gaseous In(CF3), name: (trifluoromethyl)indium; binary-encounter-Bethe (BEB) theory on G0W0 levels//ωB97X-D3(BJ) (remark: not checked against measurements); total electron-impact ionization cross section at 70 eV: 9.19 Å²; total electron-impact ionization cross section at 100 eV: 9.60 Å²; total electron-impact ionization cross section at 200 eV: 8.61 Å²; total electron-impact ionization cross section at 500 eV: 5.65 Å²; total electron-impact ionization cross section at 1000 eV: 3.60 Å²
gaseous Si(SiH3)Cl, name: chloro(silyl)silicon; binary-encounter-Bethe (BEB) theory on G0W0 levels//ωB97X-D3(BJ) (remark: not checked against measurements); total electron-impact ionization cross section at 70 eV: 12.0 Å²; total electron-impact ionization cross section at 100 eV: 11.1 Å²; total electron-impact ionization cross section at 200 eV: 8.11 Å²; total electron-impact ionization cross section at 500 eV: 4.46 Å²; total electron-impact ionization cross section at 1000 eV: 2.63 Å²
gaseous MoF(OH), name: fluoro(hydroxo)molybdenum; binary-encounter-Bethe (BEB) theory on G0W0 levels//ωB97X-D3(BJ) (remark: not checked against measurements); total electron-impact ionization cross section at 70 eV: 8.85 Å²; total electron-impact ionization cross section at 100 eV: 8.90 Å²; total electron-impact ionization cross section at 200 eV: 7.50 Å²; total electron-impact ionization cross section at 500 eV: 4.65 Å²; total electron-impact ionization cross section at 1000 eV: 2.88 Å²
gaseous GeMeF, name: fluoro(methyl)germanium; binary-encounter-Bethe (BEB) theory on G0W0 levels//ωB97X-D3(BJ) (remark: not checked against measurements); total electron-impact ionization cross section at 70 eV: 7.65 Å²; total electron-impact ionization cross section at 100 eV: 7.51 Å²; total electron-impact ionization cross section at 200 eV: 6.06 Å²; total electron-impact ionization cross section at 500 eV: 3.61 Å²; total electron-impact ionization cross section at 1000 eV: 2.20 Å²
gaseous P(vinyl), name: vinylphosphorus; binary-encounter-Bethe (BEB) theory on G0W0 levels//ωB97X-D3(BJ) (remark: not checked against measurements); total electron-impact ionization cross section at 70 eV: 9.06 Å²; total electron-impact ionization cross section at 100 eV: 8.56 Å²; total electron-impact ionization cross section at 200 eV: 6.50 Å²; total electron-impact ionization cross section at 500 eV: 3.69 Å²; total electron-impact ionization cross section at 1000 eV: 2.20 Å²
gaseous Te(NH2)(NHtBu), name: amido(tert-butylamido)tellurium; binary-encounter-Bethe (BEB) theory on Hartree-Fock orbitals with an ωB97M-V threshold (remark: not checked against measurements); total electron-impact ionization cross section at 70 eV: 20.0 Å²; total electron-impact ionization cross section at 100 eV: 19.3 Å²; total electron-impact ionization cross section at 200 eV: 15.1 Å²; total electron-impact ionization cross section at 500 eV: 8.77 Å²; total electron-impact ionization cross section at 1000 eV: 5.29 Å²
gaseous InCl2(hmds), name: (bis(trimethylsilyl)amido)dichloroindium; binary-encounter-Bethe (BEB) theory on G0W0 levels//ωB97X-D3(BJ) (remark: not checked against measurements); total electron-impact ionization cross section at 70 eV: 38.2 Å²; total electron-impact ionization cross section at 100 eV: 36.9 Å²; total electron-impact ionization cross section at 200 eV: 28.9 Å²; total electron-impact ionization cross section at 500 eV: 16.8 Å²; total electron-impact ionization cross section at 1000 eV: 10.2 Å²
gaseous GeCl3(NHtBu), name: (tert-butylamino)trichlorogermane; binary-encounter-Bethe (BEB) theory on G0W0 levels//ωB97X-D3(BJ) (remark: not checked against measurements); total electron-impact ionization cross section at 70 eV: 26.8 Å²; total electron-impact ionization cross section at 100 eV: 25.8 Å²; total electron-impact ionization cross section at 200 eV: 20.1 Å²; total electron-impact ionization cross section at 500 eV: 11.6 Å²; total electron-impact ionization cross section at 1000 eV: 6.97 Å²
gaseous In(OAc)2, name: bis(acetato)indium; binary-encounter-Bethe (BEB) theory on G0W0 levels//ωB97X-D3(BJ) (remark: not checked against measurements); total electron-impact ionization cross section at 70 eV: 19.5 Å²; total electron-impact ionization cross section at 100 eV: 19.8 Å²; total electron-impact ionization cross section at 200 eV: 16.7 Å²; total electron-impact ionization cross section at 500 eV: 10.4 Å²; total electron-impact ionization cross section at 1000 eV: 6.46 Å²
gaseous NbF4(NEtMe), name: (ethylmethylamido)tetrafluoroniobium; binary-encounter-Bethe (BEB) theory on Hartree-Fock orbitals with an ωB97M-V threshold (remark: not checked against measurements); total electron-impact ionization cross section at 70 eV: 15.2 Å²; total electron-impact ionization cross section at 100 eV: 15.9 Å²; total electron-impact ionization cross section at 200 eV: 13.9 Å²; total electron-impact ionization cross section at 500 eV: 8.84 Å²; total electron-impact ionization cross section at 1000 eV: 5.54 Å²
gaseous ZrFCl2, name: dichlorofluorozirconium; binary-encounter-Bethe (BEB) theory on G0W0 levels//ωB97X-D3(BJ) (remark: not checked against measurements); total electron-impact ionization cross section at 70 eV: 12.2 Å²; total electron-impact ionization cross section at 100 eV: 11.9 Å²; total electron-impact ionization cross section at 200 eV: 9.52 Å²; total electron-impact ionization cross section at 500 eV: 5.63 Å²; total electron-impact ionization cross section at 1000 eV: 3.43 Å²
gaseous LaH3, name: lanthanum trihydride; binary-encounter-Bethe (BEB) theory on G0W0 levels//ωB97X-D3(BJ) (remark: not checked against measurements); total electron-impact ionization cross section at 70 eV: 8.47 Å²; total electron-impact ionization cross section at 100 eV: 7.71 Å²; total electron-impact ionization cross section at 200 eV: 5.59 Å²; total electron-impact ionization cross section at 500 eV: 3.08 Å²; total electron-impact ionization cross section at 1000 eV: 1.82 Å²
gaseous SbH2(SH), name: dihydrido(sulfanyl)antimony; binary-encounter-Bethe (BEB) theory on G0W0 levels//ωB97X-D3(BJ) (remark: not checked against measurements); total electron-impact ionization cross section at 70 eV: 10.1 Å²; total electron-impact ionization cross section at 100 eV: 9.19 Å²; total electron-impact ionization cross section at 200 eV: 6.65 Å²; total electron-impact ionization cross section at 500 eV: 3.63 Å²; total electron-impact ionization cross section at 1000 eV: 2.13 Å²
gaseous SnCl3(NHtBu), name: (tert-butylamido)trichlorotin; binary-encounter-Bethe (BEB) theory on G0W0 levels//ωB97X-D3(BJ) (remark: not checked against measurements); total electron-impact ionization cross section at 70 eV: 27.2 Å²; total electron-impact ionization cross section at 100 eV: 26.2 Å²; total electron-impact ionization cross section at 200 eV: 20.3 Å²; total electron-impact ionization cross section at 500 eV: 11.7 Å²; total electron-impact ionization cross section at 1000 eV: 7.03 Å²
gaseous InH3(PMe3), name: trihydrido(trimethylphosphine)indium; binary-encounter-Bethe (BEB) theory on G0W0 levels//ωB97X-D3(BJ) (remark: not checked against measurements); total electron-impact ionization cross section at 70 eV: 19.0 Å²; total electron-impact ionization cross section at 100 eV: 18.2 Å²; total electron-impact ionization cross section at 200 eV: 14.3 Å²; total electron-impact ionization cross section at 500 eV: 8.38 Å²; total electron-impact ionization cross section at 1000 eV: 5.09 Å²
gaseous GeMe3(SiCl3), name: trimethyl(trichlorosilyl)germane; binary-encounter-Bethe (BEB) theory on G0W0 levels//ωB97X-D3(BJ) (remark: not checked against measurements); total electron-impact ionization cross section at 70 eV: 26.3 Å²; total electron-impact ionization cross section at 100 eV: 25.0 Å²; total electron-impact ionization cross section at 200 eV: 19.1 Å²; total electron-impact ionization cross section at 500 eV: 10.9 Å²; total electron-impact ionization cross section at 1000 eV: 6.49 Å²